Simulation summary

At the GGA-PBEsol level, fluorite-type SrCl2 (space group Fm-3m) (remark: without LO-TO splitting) shows a highest zone-center phonon frequency of 180 cm-1.
At the HSE level, Au2Sc3Mg3 (space group P-62m) (remark: without LO-TO splitting) shows a highest zone-center phonon frequency of 269 cm-1.
According to BLYP, wurtzite MgTe (space group P63mc) (-3% uniaxial strain along [11-20], other dimensions held) (remark: without LO-TO splitting) has a highest zone-center phonon frequency of 261 cm-1.
At the GGA-PBEsol level, In2LiAuO4 (space group P-6m2) (under an applied pressure of 4 GPa) (remark: without LO-TO splitting) shows a highest zone-center phonon frequency of 899 cm-1.
According to MACE-MPA-0 (machine-learned potential), ReCs3O4 (space group I-42m) (remark: without LO-TO splitting) has a highest zone-center phonon frequency of 785 cm-1.
According to r²SCAN, D022-GaMn3 (remark: without LO-TO splitting) has a highest zone-center phonon frequency of 257 cm-1.
According to HISS, AuIn2 (space group Fm-3m) (remark: without LO-TO splitting) has a highest zone-center phonon frequency of 123 cm-1.
At the GGA-PBEsol level, MoW4Nb (space group C2/m) (ε_[010] = +3%, uniaxial) (remark: without LO-TO splitting) shows a highest zone-center phonon frequency of 270 cm-1.
At the r²SCAN level, RhRbSe2 (space group R3m) (remark: without LO-TO splitting) shows a highest zone-center phonon frequency of 229 cm-1.
At the rVV10 level, Ta2WPtSe8 (space group P3m1) (remark: without LO-TO splitting) shows a highest zone-center phonon frequency of 271 cm-1.
According to GGA-PBEsol, HfSi5C6 (space group R3) (remark: without LO-TO splitting) has a highest zone-center phonon frequency of 876 cm-1.
At the GGA-PBEsol level, TiOs2Sn (space group Fm-3m) (remark: without LO-TO splitting) shows a highest zone-center phonon frequency of 221 cm-1.